compound; case; method; remark; result
Si(111) with one H on each top Si atom; etch step (*Si)3SiH + HCl(g) → (*Si)3SiCl + H2(g) (HCl replacing H), 1.15 nm² slab cell; RPBE//r2SCAN+rVV10; r2SCAN+rVV10 missed its lab check on barriers; "activation energy E_a, referenced to the adsorbed state 1.52 eV; transition state energy with respect to the separated reactants 1.57 eV; E_TS − E_products(ads) 2.21 eV; overall energy barrier, desorption included (largest energy rise from any state to any later state) 1.57 eV"
amorphous SiO2 with 4.1 OH per nm²; "etch step (*O)2SiF2 + HCl(g) → (*O)SiClF2 + *OH (HCl breaking the Si-O back bond; once the site has reacted with 1 HF), at a site where one Si atom starts bonded to F at 1.57, F at 1.57, O at 1.61, O at 1.61 Å, 1.45 nm² cell"; rev-vdW-DF2//r2SCAN+rVV10; "r2SCAN+rVV10 missed its lab check on barriers; one patch of a glass that a learned potential made; one site of one small amorphous model; the surface is metastable, as it has a lower form"; "activation energy E_a, referenced to the adsorbed state 1.34 eV; transition state energy with respect to the separated reactants 0.86 eV; reverse barrier 0.89 eV"